crystal & symmetry & system & method & remark & result \\
\hline
zircon (ZrSiO$_{4}$) & - & N at the O position adjacent to N at the O position, charge +1, spin 1/2, about C1 symmetry, nucleus: Zr with 6 O at 2.06 to 2.42 Å and 2 N at 2.16 to 2.25 Å, 2.16 Å from the atom with the most spin & DD-PBE0 on HSE06 geometries & a lower, rearranged state exists & C$_{Q}$(⁹¹Zr) -33.9 MHz; ∫(ρ↑ − ρ↓) dV over the atom's Voronoi cell 0.007 electrons \\
zinc-blende ZnSe & - & vacant Se lattice site, charge state +2, free-carrier scattering neglected & r2SCAN + T-matrix and Boltzmann transport & this method missed its lab check on dopants that give free carriers; the defect's scattering is probably a little low; a lower structure may have been missed; this charge state may not be the stable one & n$_{defect}$ for a 10% reduction in κ$_{L}$ at 300 K 8.1e+18 cm⁻³; n$_{defect}$ for a 50% reduction in κ$_{L}$ at 300 K 1.1e+20 cm⁻³ \\
amorphous oxide with a metal composition of In:Ga:Zn = 1:3:6 & - & O atom (bonded to 1 In, 1 Ga and 1 Zn; 2.87 Å from the defect) at an O vacancy (charge 0; the missing O was bonded to 1 Ga and 3 Zn; nearest metals Ga at 1.6 Å, Zn at 1.7 Å, Zn at 1.8 Å, Zn at 2.7 Å and Zn at 3.0 Å) & LAK on r2SCAN geometries & such values missed their lab check; a learned potential made the glass & ¹⁷O NMR quadrupolar coupling parameter C_Q 3.94 MHz \\
molybdite (MoO$_{3}$) & - & B at the Mo position & r2SCAN+rVV10 & - & shortest B–O bond length, q = +2 1.39 Å; B off-site displacement, q = +2 1.86 Å; shortest B–O bond length, q = +1 1.34 Å; B off-site displacement, q = +1 1.54 Å; shortest B–O bond length, q = 0 1.45 Å; B off-site displacement, q = 0 1.00 Å \\
β-Ga$_{2}$O$_{3}$ & No. 12 & O interstitial adjacent to In at the Ga position, charge -1, spin 1/2, on the Ga site with 6 O at a mean 2.00 Å, about C1 symmetry, nucleus: Ga with 5 O at 1.85 to 2.10 Å, 2.1 Å from the atom with the most spin, mean of 2 alike & PBEsol on HSE06 geometries & this charge is never the stable one & C$_{Q}$(⁶⁹Ga) -22.1 MHz; ∫(ρ↑ − ρ↓) dV over the atom's Voronoi cell -0.006 electrons \\
bare Ir(111) & - & ordered monolayer of the phosphonic acid C7H9O3P (R-PO(OH)2 → RPO3H* + ½ H2, R = benzyl), 3.93 molecules per nm², 2 per cell & rev-vdW-DF2 & - & mean number of surface anchoring bonds 2 per molecule; average O(molecule)–Ir(surface) bond distance 2.17 Å \\
HfO2 & Pca21 & Zr on Hf's site next to interstitial O, charge -1, spin 1/2, about C1 symmetry, nucleus: Hf with 8 O at 2.06 to 2.48 Å, 2.1 Å from the atom with the most spin & hybrid DFT (HSE06) & this charge is never the stable one; the electron may be partly the host's own; the isotropic part lacks core polarization & ¹⁷⁷Hf HFC principal value A$_{ii}$ (lowest in magnitude) -23.4 MHz; intermediate-magnitude principal value of the ¹⁷⁷Hf hyperfine tensor -25.6 MHz; ¹⁷⁷Hf A-tensor eigenvalue of largest magnitude -26.7 MHz \\
H–Ge(111) (one Ge–H bond per top-layer atom) & - & Hf atom (in C6H18HfN3; bonded to 3 N, and to Ge of the surface) of the adsorbed product of the step Ge-H* + Hf(NMe2)4 → Ge-Hf(NMe2)3* + HNMe2, coverage = 0.80/nm2 & r2SCAN ΔSCF on r2SCAN+rVV10 geometries & its lab check passed, but had no case like this; its calibration, in a metal, may not carry over; the product may have lower forms; less sure, as electrons probably drifted into a level that the hole pulls down; less sure for a transition metal in a compound & E$_{B}$(Hf 4f7/2) (adsorbate-free surface E$_{vac}$ = 0, calibrated to one experimental line) 20.22 eV \\
aqueous reaction GeF$_{3}$-OSi(OH)$_{3}$ + H$_{3}$PO$_{4}$ (Ge–O cleavage, Ge silicate cluster model) & - & extra explicit waters: 3, etchant: 1 M, mechanism: associative & B3LYP-D4/C-PCM & this method missed its lab check & free-energy increase ΔG at 25 °C between the two states identified by ωB97M-V as setting the barrier 51.5 kJ mol⁻¹ \\
polar orthorhombic (Pca21) ZrO$_{2}$ with V on 6.25% of the cation sites and N on 3.12% of the anion sites & - & fully relaxed, single Zr$_{30}$V$_{2}$O$_{62}$N$_{2}$ SQS & DFT-PBEsol & - & mean strain-clamped static permittivity, electronic plus ionic 28.5; ε$_{11}$^S (static, a = long axis) 23.9; constant-strain static dielectric constant, b-axis component 30.6; static dielectric constant along the polar c axis at fixed strain 30.9 \\
hydroxylated hexagonal La2O3(0001), with 10.0 OH per nm² & - & F atom (bonded to Mo, and to La of the surface; accepting 2 H bonds from O) of intact adsorbed MoF6, coverage 0.83 per nm² & r2SCAN on r2SCAN+rVV10 geometries & one of several forms of this termination; the surface is metastable, as it has a lower form; a bond of the surface opens & ground-state Bader charge of F -0.71 e \\
α-Al2O3 & R-3c & Cl on O's site next to Zr on Al's site, charge +1, spin 1/2, about C1 symmetry, nucleus: Al with 5 O at 1.77 to 2.03 Å and 1 Cl at 2.13 Å, 4.09 Å from the atom with the most spin & hybrid DFT (HSE06) & - & ∫(ρ↑ − ρ↓) dV over the atom's Voronoi cell 0.010 electrons; net s-electron spin within the atom's projector augmented-wave sphere 0.003 electrons; atomic p spin population ρ$_{p}$ (PAW sphere) 0.004 electrons; N$_{d}$↑ − N$_{d}$↓ in the atom's PAW sphere 0.001 electrons \\